Compound; Space group; Method; Remark; E_f [eV per atom]
SrMnZnAs; No. 129; GGA-PBEsol; -; -0.40
MnGe3S2Te2; No. 166; MACE-MPA-0 (machine-learned potential); -; -0.17
Zn3Se2Te; No. 156; r²SCAN; -; -0.73
CsMnOSe; No. 129; r²SCAN; not the ground state; -0.73
U2Fe2Sn; No. 127; LDA; doubtful: it includes the strain energy of another functional's geometry; -0.20
MgZn3Se4; No. 115; r²SCAN; -; -1.00
HfZrSn2O8; No. 89; GGA-PBEsol; -; -2.59
Zr6PtSe2; No. 189; optPBE-vdW; -; -0.83
MgGe2; R-3m; GGA-PBEsol; -; -0.07
Mo4Co3Pt3; No. 156; GGA-PBEsol; -; 0.08
SnWO5; No. 5; optPBE-vdW; doubtful: it includes the strain energy of another functional's geometry; -2.02
InAl2BSb4; P-4m2; MS-PBEl; doubtful: it includes the strain energy of another functional's geometry; 0.12